First-principles data

## disilicon dinitride oxide in Cmc2₁, substitutional S on the N site (SN), at the allowed chemical potentials that minimize its formation energy
r2SCAN with HSE06 band edges results
defect formation energy ΔH_D,q (q = +1, E_F = E_V): -0.65 eV
defect formation energy ΔH_D,q (q = 0, E_F = E_V): 4.46 eV
defect formation energy ΔH_D,q (q = -1, E_F = E_V): 8.64 eV
defect formation energy ΔH_D,q (q = -2, E_F = E_V): 14.22 eV
defect formation energy ΔH_D,q (q = -3, E_F = E_V): 19.95 eV

## Ta₂O₃(TeO₃)₂ in P2₁/c, vacant Te site (VTe), atomic position 4e: 0.13, 0.64, 0.82
r2SCAN with HSE06 band edges results
number of unpaired spins in charge state +2: 0.00
number of unpaired spins in charge state +1: 1
number of unpaired spins in charge state 0: 2
number of unpaired spins in charge state -4: 0.00

## β-Sr2SiO4 in P21/c, interstitial O, in the growth that favours it most
r2SCAN with HSE06 band edges results
remark: further charges may be stable
defect formation energy ΔH_D,q (q = +1, E_F = E_V): 1.63 eV
defect formation energy ΔH_D,q (q = 0, E_F = E_V): 2.56 eV
defect formation energy ΔH_D,q (q = -1, E_F = E_V): 5.38 eV
defect formation energy ΔH_D,q (q = -2, E_F = E_V): 8.32 eV

## magnesium gold fluoride MgAu₂F₈ in P2₁/c, substitutional S on the F site (SF), lattice site 4e (0.43, 0.7, 0.28), growth environment where the defect forms most readily
r2SCAN with HSE06 band edges results
defect formation energy ΔH_D,q (q = +1, E_F = E_V): 3.51 eV
defect formation energy ΔH_D,q (q = 0, E_F = E_V): 5.26 eV
defect formation energy ΔH_D,q (q = -1, E_F = E_V): 8.84 eV

## Ba₄In₂Te₂Se₅ in P4/mbm, substitutional K on the Ba site (KBa), atomic position 4e: 0, 0, 0.29
r2SCAN+rVV10 with HSE06 band edges results
remark: further charges may be stable
PL FWHM (300 K, electron capture, initial charge 0): 0.37 eV

## Tb-Ni-Al compound TbNiAl₂ in Cmcm, (100) slab, outermost layer TbNiAl₂, subsurface TbNiAl₂
r²SCAN results
outward relaxation of surface Tb atoms relative to the slab center: -0.05 Å
outward relaxation of surface Al atoms relative to the slab center: 0.01 Å
outward relaxation of surface Ni atoms relative to the slab center: -0.08 Å

## bismuth aluminum sulfide BiAlS₃ in P2₁/c, (102̄) slab, outermost layer S, subsurface Bi, from the bulk band edges
r2SCAN+rVV10 results
electron affinity (EA): 3.41 eV

## Sn0.75Rh0.25S in Pnma, random alloy
HSE results
remark: The cell didn't keep the structure that is given, since its atoms moved up to 2.5 Å from their sites, so its values are those of a distorted form
calculated band gap E_g: 0.32 eV

## K₅AgO₂S in P4/mmm, substitutional F on the O site (FO)
r2SCAN+rVV10 with HSE06 band edges results
PL band width W(300 K) for hole capture by the 0 state: 0.45 eV

## 3C-carborundum in F4̄3m, C–vacancy complex (CSi–VSi)
HSE results
remark: C_Si–v_Si(+1) can rearrange into a lower defect; C_Si–v_Si can rearrange into a lower defect; shallow levels aren't counted
most positive stable charge state: 1 e

## Zr-V-Ga compound ZrV₂Ga₄ in I4/mmm, neutral vacant vanadium site (Va_V), V-rich limit
r²SCAN results
E_f: 2.17 eV

## Ho-Ni-Sn compound Ho₆Ni₂Sn in Immm, (011) slab, outermost layer Sn, subsurface Ho
r²SCAN results
WF: 3.56 eV

## NbW4Mo3 in Pmmm, (011) surface, ending in WMo over NbW
r²SCAN results
WF: 3.95 eV

## Sc-Zn compound ScZn₁₂ in I4/mmm, (101) slab, outermost layer Zn, subsurface ScZn₄
r²SCAN results
WF: 4.20 eV

## Nb2O2(SO4)3 in Pna21, Ta on Nb's site, site 4a at 0.06 0.12 0
r2SCAN with HSE06 band edges results
remark: Its formation energy is below zero at every Fermi level, so either the crystal takes up this defect in bulk, or a competing phase that would limit it isn't listed
PL FWHM (300 K, electron capture, initial charge +1): 0.88 eV

## orthorhombic lanthanum yttriate, (001) slab, outermost layer 2 O, subsurface O, from the bulk band edges
HSE results
electron affinity (EA): -0.11 eV